First-principles data

According to r²SCAN+rVV10, tetragonal Rb₂AuO₂ (I4/mmm) has a magnetic moment per atom of 0.00 Bohr magnetons per atom. At the r2SCAN level, monoclinic ZrTi₂Au₆ (C2/m) shows a magnetic moment per atom of 0.00 Bohr magnetons per atom. At the r2SCAN level, Ca2AgHgF8 (P-1) shows a magnetic moment per atom of 0.00 Bohr magnetons per atom. At the r²SCAN+U level, monoclinic Mg₂CrWO₆ (P2₁/c) shows a magnetic moment per atom of 0.40 Bohr magnetons per atom. According to r²SCAN+U, triclinic SrCaMn(PO₄)₂ (P1̄) has a magnetic moment per atom of 0.00 Bohr magnetons per atom. According to r2SCAN, orthorhombic Ti₁₂AuGa₃ (Pmmm) has a magnetic moment per atom of 0.00 Bohr magnetons per atom. According to r2SCAN, tetragonal MgFeRu₂C (P4/mmm) has a magnetic moment per atom of 0.00 Bohr magnetons per atom. According to r2SCAN, K3Hg2IrO6 (C2/m) has a magnetic moment per atom of 0.00 Bohr magnetons per atom. According to r²SCAN+U, trigonal CaNpTiO₆ (P3̄1c) has a magnetic moment per atom of 0.11 Bohr magnetons per atom. At the r²SCAN+rVV10 level, monoclinic C₁₂H₁₀MnN₂O₆ (C2/c) shows a magnetic moment per atom of 0.00 Bohr magnetons per atom. At the r2SCAN level, triclinic Y₁₄Ge₄O₂₉F₅ (P1) shows a magnetic moment per atom of 0.10 Bohr magnetons per atom. At the r2SCAN level, orthorhombic La₂Co₂Ag (Cmmm) shows a magnetic moment per atom of 0.00 Bohr magnetons per atom.